Calculated properties

Ge3Al5 in Cmmm
functional: PET-OMAD-S (machine-learned potential)
energy of formation: 0.10 eV per atom

Cs4TlI4Cl in I4
functional: PET-OMat-S (machine-learned potential)
energy of formation: -1.58 eV per atom

Ga3In2Bi3Sb2 in C2
functional: DFT (r2SCAN)
energy of formation: -0.11 eV per atom

Zr2CAs in P63/mmc
functional: DFT (LDA)
energy of formation: -1.08 eV per atom

Nb11Cu in Immm
functional: hybrid DFT (HSE06)
energy of formation: 0.05 eV per atom

YTaN2 in R-3m
functional: hybrid DFT (HSE06)
energy of formation: -1.45 eV per atom

AgCuIn2S4 in I-4
functional: PET-OMAD-S (machine-learned potential)
energy of formation: -0.47 eV per atom

TiVInC in P-6m2
functional: DFT (LDA)
energy of formation: -0.63 eV per atom

Sn2OBr2 in C2/m
functional: vdW-DF
remark: doubtful: it relaxed to a cell whose proportions differ from the given one's by over 8%
energy of formation: -1.22 eV per atom

Mg3Zn2Te5 in I-4m2
functional: DFT (PBEsol)
energy of formation: -0.64 eV per atom

Cd2BaP2 in I4/mmm
functional: WC
energy of formation: -0.55 eV per atom

BiP3O4F4 in P1
functional: r2SCAN+D4
energy of formation: -2.02 eV per atom